DFT results

Si, Sr substitutional, charge state +1, 1 unpaired electron, off-center Sr, free-carrier scattering neglected, defect concentration 1×10²⁰ cm⁻³ | r²SCAN + T-matrix and Boltzmann transport (remark: this method missed its lab check on dopants that give free carriers; leaves out scattering by the defect's spin or reorientation; rough, as its spin state depends on the k-points; rough, as an atom is too loosely held to be harmonic) | lattice thermal conductivity reduction at 300 K: 73 % | increase in thermal resistivity at 300 K: 16 m K/kW
3C-SiC (F$\bar{4}$3m), Pb-on-C substitution, 1 × 10^20 defects per cm^3, each with charge +3 and 3 unpaired electrons, no phonon scattering by free carriers | PBEsol (partly with r²SCAN force constants) + T-matrix and Boltzmann transport (remark: the same calculation in r2SCAN missed its lab check on dopants that give free carriers; the defect's scattering is probably a little low; leaves out scattering by the defect's spin or reorientation; from a small supercell, whose images affect the defect strongly) | lattice thermal conductivity reduction at 300 K: 71 % | increase in thermal resistivity at 300 K: 5.1 m K/kW
ZnInGaO$_{4}$ (R3m), Au-on-In substitution, ordered structure, neutral defects, concentration 1 × 10²⁰ cm⁻³, directionally averaged | PBEsol (partly with r²SCAN force constants) + T-matrix and Boltzmann transport (remark: the same calculation in r2SCAN missed its lab check; the real, disordered material conducts heat much less well; probably a little high, from the phonon mesh) | lattice thermal conductivity reduction at 300 K: 15 % | increase in thermal resistivity at 300 K: 7.7 m K/kW
α-Ga2O3 (R-3c), P on O's site, charge +5, P relaxed off the site, like an interstitial beside a vacancy, no free-carrier scattering, 1e20 defects/cm³, averaged over directions | r²SCAN + T-matrix and Boltzmann transport (remark: this method missed its lab check on dopants that give free carriers; the defect's scattering is probably a little low) | lattice thermal conductivity reduction at 300 K: 38 % | increase in thermal resistivity at 300 K: 37 m K/kW
cubic diamond (C), Ba substitutional, charge state -2, free-carrier scattering neglected, defect concentration 1 × 10²⁰ cm⁻³ | r²SCAN + T-matrix and Boltzmann transport (remark: this method missed its lab check on dopants that give free carriers) | lattice thermal conductivity reduction at 300 K: 84 % | increase in thermal resistivity at 300 K: 2.3 m K/kW